First-principles data

fluorite-type SiO2 (space group Fm-3m), at 8 GPa
functional: DFT (PBE)
enthalpy relative to the Pa-3 phase: 711.4 meV atom⁻¹